Q: What does harmonic transition-state theory on r2SCAN+rVV10//rev-vdW-DF2 give for the reaction Rh(EtCp)(CO)2* + O* → Rh(CO)2* + cyclo[C(CH2CH3)(O)CHCHCHCH]* on Rh(111) precovered with 7.6 O per nm² (1.57 nm² surface supercell) (remark: the same calculation in rev-vdW-DF2 missed its lab check on clean surfaces' barriers; the layer rearranges into a higher form than its reference, and a lower one may exist; the layer has a lower arrangement that the search missed; the barrier may be too high, as the path starts above the reactants' lowest state; the search may have missed a lower arrangement of the layer; the path may rise further; the barrier may be too low, as DFT didn't follow the whole path; a lower path may have been missed; only an estimate, as no saddle converged; the slab's lower magnetic state isn't used; may be too fast, as any rise to the separated fragments isn't counted)?
A: The log10 of the forward rate constant in s⁻¹ at 200 °C, per site at unit coverages is -20.4, the log10 of the forward rate constant in s⁻¹ at 300 °C, per site at unit coverages is -14.8 and the log10 of the forward rate constant in s⁻¹ at 400 °C, per site at unit coverages is -10.8.

Q: What does r2SCAN meta-GGA give for Pd substituting for Zr in rhombohedral Pb2ZrTiO6 (PZT 50/50) [R3m, no. 160] (remark: this charge state isn't settled)?
A: The d_min(Pd–O), q = -4 is 1.99 angstrom and the Pd displacement from the ideal lattice site, charge state -4 is 1.17 angstrom.

Q: What does DD-r2SCAN give for Sn on Zn's site in ZnTe [F-43m] (net spin 1 μB at charge +1 and 0 μB at charge 0) (remark: such values missed their lab check)?
A: The vertical optical emission energy, conduction band to defect, charge +1 before capture is 1.06 eV, the vertical photoionization energy for electron emission from charge state 0 is 1.60 eV, the E_em for hole capture at q = 0 (vertical, if radiative) is 0.89 eV and the vertical excitation energy from the VBM to the defect level, initial charge state +1 is 1.43 eV.

Q: What does r2SCAN meta-GGA give for Ti-doped polar orthorhombic Hf0.25Zr0.75O2 (Pca2₁) with Ti on 3.12% of cation sites (cell and ions relaxed to zero stress, single Zr24Hf7TiO64 SQS cell) (remark: not checked against measurements)?
A: The mean high-frequency relative permittivity is 5.02.

Task: estimate the HSE06 hybrid DFT result for the Al–Al complex (Al(Si)–Al(Si)) in c-silicon (spin magnetic moments of 0 and 1 μB in charge states 0 and -1, respectively) (remark: such barriers missed their lab check, and real ones can be far lower).
Answer: electron capture barrier from Marcus theory (initial charge state 0) 0.16 eV and Marcus hole-capture barrier, q = -1 0.04 eV

Task: estimate the HSE06 hybrid DFT result for monoclinic HfO2 (P21/c) alloyed with Al and V at 9.38% and 9.38% of the metal sites, respectively (cell and ions relaxed to zero stress, single Hf26Al3V3O64 SQS cell) (remark: not checked against measurements).
Answer: shortest axis of the pseudocubic unit cell 5.058 angstrom, intermediate-length cell edge in the pseudocubic setting 5.078 angstrom and longest pseudocubic lattice parameter 5.339 angstrom

Task: estimate the PBEsol + non-self-consistent spin-orbit coupling on rescaled r2SCAN geometries result for a free-standing 1.22 nm thick (101) film of Al3Zr [I4/mmm] (D023 structure, 25 atomic layers, both faces Al-terminated and cut 0.49 Å above the next Al layer, 300 K, current along [1-1-1]) (remark: not checked against measurements).
Answer: ballistic conductance per unit width 4.35 G₀/nm, ballistic conductance per unit area 0.277 ×10¹⁵ S/m², conductance per unit cross section relative to bulk in the ballistic limit 0.881 and σ/σ_bulk (same constant τ) 0.334

Task: estimate the HSE06 on r2SCAN geometries result for rutile GeO2:F (P42/mnm) with F_O on 2.08% of O sites, 1.5×10²¹ cm⁻³ (non-SOC calculation, ordered array of neutral impurities, host at its undoped r2SCAN lattice constants) (remark: this method missed its lab check).
Answer: calculated doping-induced band gap change between the host-like band edges -0.197 eV